We ran r²SCAN+rVV10 on Dy-doped m-HfO₂ (P21/c), 18.8 cat% Dy, with 4.69% compensating O vacancies (stress-free, Hf₂₆Dy₆O₆₁ SQS supercell, one configuration) and found that its mean qB(Dy) is 2.19 e, its mean qB(Hf) is 2.71 e and its mean qB(O) is -1.37 e.
When Dy-doped m-ZrO₂ (P21/c), 6.25 cat% Dy, with 1.56% compensating O vacancies (stress-free, Zr₃₀Dy₂O₆₃ SQS supercell, one configuration) is calculated with r²SCAN+rVV10, the mean qB(Dy) is 2.20 e, the mean qB(Zr) is 2.68 e and the mean qB(O) is -1.35 e.
When Dy-doped m-Hf₀.₅Zr₀.₅O₂ (P21/c), 18.8 cat% Dy, with 4.69% compensating O vacancies (stress-free, Hf₁₃Zr₁₃Dy₆O₆₁ SQS supercell, one configuration) is calculated with r²SCAN+rVV10, the mean qB(Dy) is 2.19 e, the mean qB(Hf) is 2.72 e, the mean qB(Zr) is 2.66 e and the mean qB(O) is -1.36 e.